| Formula | Symmetry | Method | Volume-specific absorption cross-section σ_abs/V of a small sphere in H₂O (400–700 nm) [μm²/μm³] | Volume-specific absorption cross-section σ_abs/V of a small sphere in H₂O (700–1350 nm) [μm²/μm³] |
|---|---|---|---|---|
| NdCu4Al8 | I4/mmm | r²SCAN | 9.1 | 3.6 |